{"formula": "Ga2Al4PNAs4", "sg": "Cm", "case": "+3% shear strain between [001] and [010]", "xc": "r2SCAN", "softest optical mode frequency at q = 0 (negative if unstable) [cm⁻¹]": 82.39}
{"formula": "A15 Nb3Au", "xc": "PET-OMat-S (machine-learned potential)", "softest optical mode frequency at q = 0 (negative if unstable) [cm⁻¹]": 65.86}
{"formula": "NaSrAlH6", "sg": "#216", "xc": "PBEsol", "softest optical mode frequency at q = 0 (negative if unstable) [cm⁻¹]": 137.4, "mean electronic dielectric constant ε_∞": 4.135, "directionally averaged long-wavelength refractive index": 2.034, "linear birefringence (e-ray index minus o-ray index)": 0.000}
{"formula": "BaCaHgF6", "sg": "#44", "xc": "r2SCAN", "softest optical mode frequency at q = 0 (negative if unstable) [cm⁻¹]": 67.98, "mean electronic dielectric constant ε_∞": 2.574, "directionally averaged long-wavelength refractive index": 1.604}
{"formula": "Mg4Zn4S5Se3", "sg": "#156", "xc": "PBEsol", "softest optical mode frequency at q = 0 (negative if unstable) [cm⁻¹]": 23.65, "mean electronic dielectric constant ε_∞": 5.409, "direction-averaged lattice contribution to the thermal conductivity at 300 K [W/(m·K)]": 7.306, "in-plane (⊥ c) lattice thermal conductivity at 300 K [W/(m·K)]": 8.891, "κ_L along the c axis at 300 K [W/(m·K)]": 4.136, "direction-averaged lattice contribution to the thermal conductivity at 300 K with every element isotopically pure [W/(m·K)]": 7.587}
{"formula": "NbNi3", "sg": "#59", "case": "+1% strain applied along the [010] axis", "xc": "PET-OMAD-S (machine-learned potential)", "softest optical mode frequency at q = 0 (negative if unstable) [cm⁻¹]": 143.5}
{"formula": "BI3", "sg": "#176", "case": "pressurized to 8 GPa", "xc": "HSE06+D3", "softest optical mode frequency at q = 0 (negative if unstable) [cm⁻¹]": 54.23}
{"formula": "wurtzite ZnTe", "sg": "#186", "case": "(10-10) biaxial strain, ε = -2.4%", "xc": "PBEsol", "softest optical mode frequency at q = 0 (negative if unstable) [cm⁻¹]": 34.77}